We ran r²SCAN+rVV10 on Br$_2$ adsorbed on Cl-terminated Si(100)-(2×1) with one Cl per dimer atom (molecular adsorption, coverage 0.85 nm⁻²) and found that its shortest nonbonded distance from adsorbate Br to surface Cl is 3.61 Å and its largest change in Br-Br bond length on adsorption is 0.002 Å.